Computed values

N substituting for O (next to 3 Sn) in Mn2Sn3O8 [C2/m] (1 in 16) was studied in DFT-r2SCAN, where its substitution energy equals 3.99 eV.

Within DFT-PBEsol, La on the Y site (15-fold site) in Y₅AgZn₂ [Fmmm, No. 69] (on 1 of 20 sublattice sites) is found to have a substitution energy of 0.25 eV.